Calculated properties

Cu2Nb3Se6 (space group Cmc21); r²SCAN; Drude plasma energy ħΩ_p 2.10 eV; r.m.s. Fermi speed 3.19 ×10⁵ m/s; electrical resistivity times electron MFP 37.0 ×10⁻¹⁶ Ω m²; plasma frequency along the direction where it is lowest 1.69 eV; maximum plasma energy ħω_p 2.45 eV; resistivity scaling figure of merit ρλ for the best axis 28.0 ×10⁻¹⁶ Ω m²
Au4GaSn (space group C2/m); r²SCAN; Drude plasma energy ħΩ_p 7.53 eV; r.m.s. Fermi speed 10.7 ×10⁵ m/s; electrical resistivity times electron MFP 9.73 ×10⁻¹⁶ Ω m²; plasma frequency along the direction where it is lowest 6.13 eV; maximum plasma energy ħω_p 8.44 eV; resistivity scaling figure of merit ρλ for the best axis 8.20 ×10⁻¹⁶ Ω m²
Os1 Ta5 Tc4 (space group P4/mmm); r²SCAN; Drude plasma energy ħΩ_p 4.47 eV; r.m.s. Fermi speed 6.83 ×10⁵ m/s; electrical resistivity times electron MFP 17.5 ×10⁻¹⁶ Ω m²; plasma frequency along the direction where it is lowest 3.71 eV; maximum plasma energy ħω_p 4.81 eV; resistivity scaling figure of merit ρλ for the best axis 15.0 ×10⁻¹⁶ Ω m²
ZnInSb2 (space group I-42d); r2SCAN+rVV10; Drude plasma energy ħΩ_p 4.35 eV; r.m.s. Fermi speed 6.40 ×10⁵ m/s; electrical resistivity times electron MFP 18.6 ×10⁻¹⁶ Ω m²; plasma frequency along the direction where it is lowest 4.27 eV; maximum plasma energy ħω_p 4.50 eV; resistivity scaling figure of merit ρλ for the best axis 17.7 ×10⁻¹⁶ Ω m²